SnSi3O8 (C2) | PBE0@PBE | computed largest energy gap near the Fermi level 6.205 eV | computed electronic gap between occupied and empty levels 6.205 eV
BiSb3S3Te3, nanosheet | HSE06@PBE | computed largest energy gap near the Fermi level 1.120 eV | computed electronic gap between occupied and empty levels 1.120 eV
zinc-blende SiGe (F-43m) | PBE0 | computed largest energy gap near the Fermi level 2.026 eV | computed electronic gap between occupied and empty levels 2.026 eV [lab value: Si0.5Ge0.5 (alloy, amorphous): optical gap = 1.43 eV (film, hydrogenated a-Si,Ge:H, about 50 at.% Ge, magnetron sputtered, Tauc plot)]
AlIn2Sb3 (P3m1), V_{In}⁰ center (site 1 of 2), 24-atom cell | DFT (PBEsol) | average nearest-neighbor outward relaxation at the defect site -0.457 Å | maximum host-atom displacement Δr_max 0.513 Å
BAlN2(100) surface (Pmn21), 4.2 Å film | DFT (PBEsol) | E_vac − E_CBM 3.07 eV
RuMo (P-6m2), Cu_{Ru} center, 1 in 18 | PET-OMat-S (machine-learned potential) | substitution energy 0.59 eV
Ta2AsP (Imm2), V_{Ta}⁰ center (next to 4 As and 2 P), 36-atom cell, from the pure elements | DFT (r2SCAN) | formation enthalpy 3.72 eV
Sn2S3Se (P3m1) | PBE+D3 | computed largest energy gap near the Fermi level 0.571 eV | computed electronic gap between occupied and empty levels 0.571 eV
LiGeNbO5 (Pnma), Li_{Nb}⁰ center, 32-atom cell, from the pure elements | BLYP (remark: doubtful: it includes the strain energy of another functional's geometry) | formation enthalpy 11.40 eV
α-MgCl2, nanosheet, 2 layers | PBE+D3(BJ) | ionization potential 8.21 eV
Au (Fm-3m), Co_{Au} center, 12.5% Co | DFT (PBEsol) | mean density of states in a window of roughly ±0.4 eV centred on EF 0.722 states/eV per atom | near-EF spin polarization -54.42 % | net μ_spin per cell 1.647 μB | largest local spin magnetic moment μ_spin 1.771 μB
alpha-cristobalite SiO2(001) surface (P41212), 6.9 Å film | HSE06@PBE | E_vac − E_CBM 3.71 eV [lab value: SiO2 (amorphous): electron affinity = 0.9 eV (298 K)]
InAl2N3 (Cmc21), V_{In}⁰ center, 48-atom cell, from the pure elements | DFT (PBE) | formation enthalpy 5.67 eV
PdFeSi4(11-20) surface (R-3m), 3.8 Å film | r2SCAN+rVV10 (remark: doubtful: it includes the strain energy of another functional's geometry) | surface formation energy 1.62 J m⁻²
BiSbTe3 (R3m) | HSE06+D3(BJ) | computed lowest direct bandgap 0.315 eV
SnPb5Cd2Se2Te6 (Fmmm) | MACE-MPA-0 (machine-learned potential) | cell volume per atom 32.2 Å³/atom